| formula | space group | case | theory | result |
|---|---|---|---|---|
| LiAuB2C2 | #164 | - | DFT (PBE) | E_f -0.01 eV atom⁻¹ |
| Mg4MnO5 | I4/mmm | +2% biaxial strain in the (001) plane | DFT (PBEsol) | DOS within ~0.2 eV of E_F 0.049 states/eV per atom; spin polarisation near the Fermi level 32.13 %; largest atomic spin magnetic moment 4.306 Bohr magnetons; strain energy per atom 6.004 meV per atom; mean in-plane stress σ_∥ (positive = tensile) 4.998 GPa |
| Li7HfO6 | R3 | - | DFT (PBEsol) | calculated band-gap energy 0.00 eV |
| SnGe3Se4 | - | isolated sheet, in-plane ε_xx = ε_yy = -1.6% | SevenNet-l3i5 (machine-learned potential) | strain energy per atom 3.064 meV per atom; mean normal membrane stress (tension positive) -0.740 N/m |